Calculations on an In atom (with a share of the trapped electrons; neighbours O at 2.17, 2.20 and 2.31 Å; nearest metal In at 3.01 Å; 1.66 Å from the defect) at an O vacancy (charge 0; the missing O was bonded to 3 In; nearest metals In at 1.7 Å, In at 2.1 Å, In at 2.4 Å, Ga at 2.9 Å and Ga at 3.5 Å) in amorphous InGaZnO4 (cooled at 3 K/ps) with r²SCAN ΔSCF (remark: not checked against measurements; a learned potential made the glass) yield a core-level In 3d binding-energy shift (relative to its element's mean in the defect-free film) of -0.17 eV.